First-principles data

B2NP [Pmn2_1] | PET-MAD-S 1.6 (machine-learned potential) | G_Hill: 191.6 GPa | E_VRH: 447.5 GPa | Hill-averaged Poisson ratio: 0.168 | Vickers hardness (empirical model): 28.94 GPa | longitudinal sound speed in the polycrystalline material: 12.27 km/s | speed of sound (shear waves, polycrystal): 7.756 km/s
SrYSb [I4/mmm], (100) surface, 9.5 Å film | DFT-PBEsol | calculated energy gap: 0.00 eV
Nb5GaSn2 [C2/c], neutral Nb vacancy (15-fold site), 32-atom cell | DFT-r2SCAN | DOS near E_F (about ±0.4 eV): 0.606 states/eV per atom
(010)-oriented Na2Cu2CrTe4 surface [C2/m], thickness t = 7.9 Å | DFT-PBEsol | workfunction: 4.41 eV
SmMnSi [P4/nmm] | DFT-PBEsol | DOS near E_F (about ±0.2 eV): 3.452 states/eV per atom | spin polarization near the Fermi level: 69.51 % | highest spin magnetic moment among all atomic sites: 5.596 Bohr magnetons
LaPt [Fm-3m] | DFT-r2SCAN | a-axis length: 6.003 angstrom | calculated density: 10.26 g cm⁻³ | average nearest-neighbor distance ⟨d_NN⟩: 3.002 angstrom | min. internuclear distance: 3.002 angstrom
La2YLuO6 [P21/c] | DFT-HSE06 | a-axis length: 5.838 angstrom | cell parameter along the b axis: 6.040 angstrom | lattice parameter c: 10.28 angstrom | conventional-cell β: 124.5 deg
chalcopyrite magnesium silicon phosphide, Mo(Mg) defect, 10% Mo doping | HISS | calculated electronic gap between occupied and empty levels: 1.329 eV
SrPt3P [C2/m] | DFT (LDA) | DOS near E_F (about ±0.4 eV): 0.410 states/eV per atom
Sc6IrO12 [R-3] | DFT-r2SCAN | C33: 307.3 GPa | C44: 95.91 GPa | highest spin magnetic moment among all atomic sites: 1.368 Bohr magnetons | Hill-averaged Poisson ratio: 0.311 | longitudinal sound speed in the polycrystalline material: 7.442 km/s | speed of sound (shear waves, polycrystal): 3.896 km/s
Sr2P2O7 (strontium diphosphate) [C2/m] | DFT-PBEsol | speed of sound (shear waves, polycrystal): 2.716 km/s | θ_D from elastic constants: 371.9 K
hexagonal niobium diboride, Pt(Nb) defect, substituted fraction x = 1/8 | PET-MAD-S 1.6 (machine-learned potential) (remark: doubtful) | substitution energy E_sub: 3.76 eV
(110)-oriented Fe4ZnGa surface [C2/m], thickness t = 14.0 Å | DFT-r2SCAN | DOS near E_F (about ±0.2 eV): 0.406 states/eV per atom
LaYCu2 [Fm-3m] | TM | DOS near E_F (about ±0.4 eV): 0.926 states/eV per atom
Ba2H3I [P-3m1], Sr substituting for Ba, 25% Sr | DFT-PBEsol | calculated largest energy gap near the Fermi level: 1.870 eV | calculated electronic gap between occupied and empty levels: 1.870 eV
Ni2Sn3, (0001)-oriented film, ~12 Å thick, outermost Sn replaced by Ge | DFT-r2SCAN (remark: doubtful) | DOS near E_F (about ±0.2 eV): 0.469 states/eV per atom
L12 MnPt3, Si(Mn) defect, substituted fraction x = 1/8 | PBEsol+DMFT | largest long-lived d-shell local moment in the paramagnetic state: 3.976 Bohr magnetons | maximum instantaneous local moment of a d shell: 4.079 Bohr magnetons
Ti2IrPtCu2Al2 [P-4m2], V(Pt)[0] defect, periodic cell with 32 atoms | DFT-r2SCAN | DOS near E_F (about ±0.4 eV): 0.559 states/eV per atom
Ru2B3 [P6_3/mmc], Ga(Ru) defect, 25% Ga doping | OFR2 | DOS near E_F (about ±0.4 eV): 0.454 states/eV per atom
(001)-oriented Ti3Zn2O surface [P4_132], thickness t = 5.1 Å | DFT-r2SCAN | workfunction: 3.70 eV
(11-20)-oriented CrIr surface [P-6m2], thickness t = 6.6 Å | DFT-HSE06 | DOS near E_F (about ±0.2 eV): 0.575 states/eV per atom
MnTiVSe4 [P1], Hf(Ti) defect, substituted fraction x = 1/4 | DFT-PBEsol | calculated electronic gap between occupied and empty levels: 0.000 eV
(11-20)-oriented LaZnAsN surface [R3m], thickness t = 4.0 Å | mBEEF | DOS near E_F (about ±0.2 eV): 0.924 states/eV per atom
MgAg2GeO4 [I-4] | AM05 | calculated largest energy gap near the Fermi level: 0.402 eV | calculated electronic gap between occupied and empty levels: 0.402 eV